Compound; Symmetry; Theory; Nearest neighbours (Ni–B) [Å]
Ni7B3; P63mc; r2SCAN meta-GGA; 1.98